Calculated properties

- VNbWRu$_{3}$ in #99: LDA mean density of states in a window of roughly ±0.2 eV centred on E$_{F}$ 0.981 states/eV per atom
- W in #223, -1.5% uniaxial strain parallel to [110]: MS1 (remark: doubtful) mean density of states in a window of roughly ±0.2 eV centred on E$_{F}$ 0.349 states/eV per atom
- Ta$_{2}$WGe$_{2}$ in #127, biaxially strained by +3% in the (001) plane: WC mean density of states in a window of roughly ±0.2 eV centred on E$_{F}$ 0.598 states/eV per atom
- ScMnGa in #129: r²SCAN mean density of states in a window of roughly ±0.2 eV centred on E$_{F}$ 0.614 states/eV per atom, spin polarisation in the vicinity of the Fermi level 1.78 %, max. atomic spin moment m$_{s}$ 3.793 μ_B
- SrZn4Sb4 in I4/m: PBEsol mean density of states in a window of roughly ±0.2 eV centred on E$_{F}$ 0.404 states/eV per atom
- Ba$_{6}$AlBiSb in #174: HSE06 mean density of states in a window of roughly ±0.2 eV centred on E$_{F}$ 0.736 states/eV per atom
- PdCu2Si in Amm2: WC mean density of states in a window of roughly ±0.2 eV centred on E$_{F}$ 0.314 states/eV per atom
- Ta$_{4}$RuFe$_{3}$ in #123: r²SCAN+rVV10 mean density of states in a window of roughly ±0.2 eV centred on E$_{F}$ 0.585 states/eV per atom, spin polarisation in the vicinity of the Fermi level 52.80 %, max. atomic spin moment m$_{s}$ 1.822 μ_B
- fcc Ti: vdW-DF-cx mean density of states in a window of roughly ±0.2 eV centred on E$_{F}$ 1.657 states/eV per atom, average v$_{F}$ 3.530 10⁵ m/s, polycrystalline shear modulus in the Voigt-Reuss-Hill approximation 38.24 GPa, polycrystalline Young's modulus (Hill) 103.5 GPa, single-crystal elastic constant C11 141.9 GPa, single-crystal elastic constant C12 106.5 GPa [experiment: Ti (P63/mmc): Young's modulus = 105 GPa (293 K); Ti (α, P63/mmc): shear modulus = 42 GPa (300 K)]
- NpAu2Ge2 in I4/mmm, +0.75% uniaxial strain along [100]: LDA (remark: not the ground state) mean density of states in a window of roughly ±0.2 eV centred on E$_{F}$ 2.348 states/eV per atom, spin polarisation in the vicinity of the Fermi level 88.39 %, max. atomic spin moment m$_{s}$ 3.701 μ_B
- FePd2Ni in P2/m: r²SCAN mean density of states in a window of roughly ±0.2 eV centred on E$_{F}$ 0.724 states/eV per atom, average v$_{F}$ 3.925 10⁵ m/s, spin polarisation in the vicinity of the Fermi level -63.89 %, max. atomic spin moment m$_{s}$ 3.275 μ_B
- VMnCoPt in #47: PBEsol+SOC (remark: doubtful) mean density of states in a window of roughly ±0.2 eV centred on E$_{F}$ 0.721 states/eV per atom, max. atomic spin moment m$_{s}$ 1.991 μ_B, maximum absolute site-resolved orbital moment m$_{orb}$ 0.065 μ_B
- Ta$_{5}$Mn$_{4}$Ni in #123, 16 GPa: WC mean density of states in a window of roughly ±0.2 eV centred on E$_{F}$ 0.561 states/eV per atom
- Ru$_{5}$CoNi$_{2}$ in #139, 16 GPa: SCAN mean density of states in a window of roughly ±0.2 eV centred on E$_{F}$ 0.963 states/eV per atom, spin polarisation in the vicinity of the Fermi level 0.65 %, max. atomic spin moment m$_{s}$ 1.665 μ_B
- MgCuZn$_{2}$O$_{4}$ in #121: PBEsol mean density of states in a window of roughly ±0.2 eV centred on E$_{F}$ 0.637 states/eV per atom, spin polarisation in the vicinity of the Fermi level -96.67 %, max. atomic spin moment m$_{s}$ 0.557 μ_B
- NbMo$_{2}$Ni in #166: r²SCAN+rVV10 mean density of states in a window of roughly ±0.2 eV centred on E$_{F}$ 0.919 states/eV per atom, average v$_{F}$ 4.151 10⁵ m/s
- Ni$_{3}$Au$_{3}$Sn$_{2}$ in #6: rSCAN mean density of states in a window of roughly ±0.2 eV centred on E$_{F}$ 0.496 states/eV per atom
- IrCuC$_{4}$ in #65: HSE06 mean density of states in a window of roughly ±0.2 eV centred on E$_{F}$ 0.306 states/eV per atom
- NpAsTe in #129: OFR2 mean density of states in a window of roughly ±0.2 eV centred on E$_{F}$ 1.429 states/eV per atom, spin polarisation in the vicinity of the Fermi level 86.22 %, max. atomic spin moment m$_{s}$ 3.510 μ_B
- Sc$_{5}$Pt$_{4}$Sn in #123, +0.8% uniaxial strain parallel to [100]: vdW-DF-cx mean density of states in a window of roughly ±0.2 eV centred on E$_{F}$ 0.644 states/eV per atom
- BaWAs$_{3}$ in #12: LDA mean density of states in a window of roughly ±0.2 eV centred on E$_{F}$ 0.400 states/eV per atom
- RhNi$_{7}$ in #225: PBEsol mean density of states in a window of roughly ±0.2 eV centred on E$_{F}$ 1.686 states/eV per atom, spin polarisation in the vicinity of the Fermi level -62.73 %, polycrystalline shear modulus in the Voigt-Reuss-Hill approximation 108.8 GPa, polycrystalline Young's modulus (Hill) 282.0 GPa, single-crystal elastic constant C11 321.3 GPa, single-crystal elastic constant C12 184.4 GPa
- TaCo2 in Fd-3m, at 3 GPa: HSE06 mean density of states in a window of roughly ±0.2 eV centred on E$_{F}$ 0.806 states/eV per atom, spin polarisation in the vicinity of the Fermi level 14.67 %, max. atomic spin moment m$_{s}$ 1.480 μ_B
- PtAg$_{6}$ in #166, 10 GPa: PBEsol mean density of states in a window of roughly ±0.2 eV centred on E$_{F}$ 0.264 states/eV per atom
- Zr$_{3}$VCN$_{3}$ in #123: PBEsol (remark: not the ground state) mean density of states in a window of roughly ±0.2 eV centred on E$_{F}$ 0.484 states/eV per atom, spin polarisation in the vicinity of the Fermi level 30.76 %, polycrystalline shear modulus in the Voigt-Reuss-Hill approximation 171.5 GPa, polycrystalline Young's modulus (Hill) 421.4 GPa, single-crystal elastic constant C11 542.0 GPa, single-crystal elastic constant C12 102.8 GPa
- ZrGaNi$_{6}$ in #123: AM05 mean density of states in a window of roughly ±0.2 eV centred on E$_{F}$ 0.807 states/eV per atom
- TaMoCo4Al2 in P4/mmm, -1.5% biaxial strain in the (001) plane: r²SCAN+SOC mean density of states in a window of roughly ±0.2 eV centred on E$_{F}$ 0.285 states/eV per atom, max. atomic spin moment m$_{s}$ 1.239 μ_B, maximum absolute site-resolved orbital moment m$_{orb}$ 0.040 μ_B
- Ti$_{4}$FeRh in #123: LDA mean density of states in a window of roughly ±0.2 eV centred on E$_{F}$ 0.867 states/eV per atom
- B2 CoAl in Pm-3m: LDA mean density of states in a window of roughly ±0.2 eV centred on E$_{F}$ 0.441 states/eV per atom, average v$_{F}$ 2.947 10⁵ m/s, polycrystalline shear modulus in the Voigt-Reuss-Hill approximation 125.6 GPa, polycrystalline Young's modulus (Hill) 313.6 GPa, single-crystal elastic constant C11 322.2 GPa, single-crystal elastic constant C12 150.2 GPa [experiment: Young's modulus = 294 GPa (B2)]
- ScIrRh$_{2}$ in #123: PBEsol+SOC mean density of states in a window of roughly ±0.2 eV centred on E$_{F}$ 0.980 states/eV per atom
- La$_{2}$CuSn$_{6}$ in #38: vdW-DF-C09 mean density of states in a window of roughly ±0.2 eV centred on E$_{F}$ 0.269 states/eV per atom
- WNi in Pmma: BLYP mean density of states in a window of roughly ±0.2 eV centred on E$_{F}$ 0.821 states/eV per atom, average v$_{F}$ 3.667 10⁵ m/s